Ca₂NiWO₆ (space group No. 14) was studied in r2SCAN+U (remark: without LO-TO splitting), where its highest phonon wavenumber at q = 0 (without LO–TO splitting) equals 829 cm^-1.
Sc₂MoO₆ (space group No. 136) was studied in r2SCAN, where its total magnetic moment per atom equals 0.00 μB per atom.
Within HSE06+D3, Ca4P2O (space group I4/mmm) is found to have a formation energy from the elements of -1.90 eV atom⁻¹.
Ni₃Bi₂S₂ (space group No. 12) was studied in r2SCAN, where its hyperbolic window width ΔE equals 0.00 eV, its C*ab equals 1, its lightness L* equals 76.5, its a* value equals 1, its b* component in CIE L*a*b* color space equals 0.0 and its smallest principal plasma frequency ħω_p equals 3.25 eV.
Within r2SCAN, Al4C2SeS (space group P3m1) is found to have a calculated Kane parameter Ep for the transition across the lowest direct bandgap of 0.27 eV.
BiMn₂O₆ (space group No. 162) was studied in r2SCAN+U, where its shear elastic modulus equals 90 GPa and its Young's modulus E equals 231 GPa.
AgSn₂Se₃(123) surface (space group No. 71) was studied in r2SCAN+rVV10, where its work function Φ equals 4.75 eV.
CuGePS (space group No. 160) was studied in r2SCAN, where its visible light transmittance of a film 10 nm thick equals 51 %, its −Re(ε)/Im(ε) at a wavelength of 633 nm equals 0.00, its reflectance R at λ = 633 nm equals 31 %, its polarised reflectance contrast ΔR at 633 nm equals 8 points, its imaginary part of the interband dielectric function averaged over 800–2500 nm equals 3.1 and its volume-normalized absorption cross-section of a small spherical particle in water, averaged over λ = 700–1350 nm equals 2.5 μm² per μm³.
Within r2SCAN+rVV10, CsHgBr₃(011̄1) surface (space group No. 152) is found to have a surface energy σ of 0.22 J m⁻².
Within AMSET, without screening, in r2SCAN, CuGa3P2Se2 (space group P-4m2) (temperature: 600, carriers: holes, doping: 19) is found to have a hole mobility at 600 K (AMSET) of 20 cm2/V·s, an AMSET thermopower at 600 K for 10¹⁹ cm⁻³ hole doping of 487 μV K⁻¹ and an AMSET-calculated p-type power factor maximized over carrier concentration at 600 K of 27.0 μW/(cm K²).
Within DD-r2SCANH with spin-orbit coupling, MgCd2Te3 (space group Cc) is found to have a calculated band gap Eg of 2.32 eV.
Li₂Ca₃Zn₂P₄ (space group No. 12) was studied in BSE on r2SCAN, where its linear dichroism in P K-edge XAS equals 0.22 Mb and its energy of the first P K-edge peak below the conduction band minimum (BSE) equals -1.5 eV.
Li₃Sn₄Se₈(112̄6) surface (space group No. 166) was studied in r2SCAN+rVV10 (remark: perhaps lowered by a distortion), where its surface energy σ equals 0.45 J m⁻².
Within r2SCAN, Mg₂Ir₆B (space group No. 225) is found to have a second-largest principal plasma energy ħω_p as a fraction of the largest of 1, a solar absorptance αs (flat surface) of 33 %, a visible light transmittance of a film 10 nm thick of 21 %, a −Re(ε)/Im(ε) at a wavelength of 633 nm of 0.33, a reflectance R at λ = 633 nm of 64 % and a polarised reflectance contrast ΔR at 633 nm of 0 points.
HfFeAl(101) surface (space group No. 63) was studied in r2SCAN, where its work function Φ equals 4.12 eV.
wurtzite-derived Mg₂PN₃ (temperature: 300, grain: 20) was studied in PBEsol, where its κL along the c axis at 300 K from the phonon BTE with PBEsol equals 29.59 W/(m·K).